{"compound": "FeSi-type RuSi", "space_group": "P213, cubic", "system": "interstitial Al atom", "method": "DFT-HSE06", "nearest-neighbor Al-Si distance (charge state +3) [Å]": 2.25, "nearest-neighbor Al-Si distance (charge state +2) [Å]": 2.25, "nearest-neighbor Al-Si distance (charge state +1) [Å]": 2.20}